According to MEAM (force field), Rh (P63/mmc) (-2% biaxial strain in the (0001) plane) has an energy relative to the unstrained cell of 22.39 meV/atom and a mean in-plane stress, positive in tension of -13.74 GPa. At the hybrid DFT (HSE06) level, Pd$_{2}$CaAsP$_{3}$ (Imm2) (+2.4% (001) biaxial strain) shows an energy relative to the unstrained cell of 12.26 meV/atom and a mean in-plane stress, positive in tension of 4.019 GPa. According to PET-OMat-S (machine-learned potential), MnSr$_{2}$O$_{2}$Cl$_{2}$ (I4/mmm) (under uniaxial strain of +1.6% in the [001] direction) has an energy relative to the unstrained cell of 0.823 meV/atom and a uniaxial stress, positive in tension of 0.808 GPa. At the DFT (LDA) level, In2Ga2As3Sb (P3m1) (-0.5% biaxial strain in the (0001) plane) shows an energy relative to the unstrained cell of 0.515 meV/atom and a mean in-plane stress, positive in tension of -0.639 GPa. At the PET-OMat-S+D3(BJ) (machine-learned potential) level, β-InSe (P63/mmc) (+2% uniaxial strain along [1-100], other dimensions held) shows an energy relative to the unstrained cell of 2.257 meV/atom and a uniaxial stress, positive in tension of 1.205 GPa. At the rev-vdW-DF2 level, wurtzite InSb (sheared by +3.6% between the [1-100] and [0001] axes) shows an energy relative to the unstrained cell of 2.132 meV/atom and a shear stress of 0.520 GPa. According to r2SCAN+D3(BJ), wurtzite ZnTe (P6$_{3}$mc) (under uniaxial strain of +3% in the [0001] direction) has an energy relative to the unstrained cell of 6.747 meV/atom and a uniaxial stress, positive in tension of 2.776 GPa. According to SevenNet-l3i5+D3(BJ) (machine-learned potential), As$_{2}$SSe$_{2}$ (R-3m) (-0.75% (0001) biaxial strain) has an energy relative to the unstrained cell of 0.643 meV/atom and a mean in-plane stress, positive in tension of -0.677 GPa.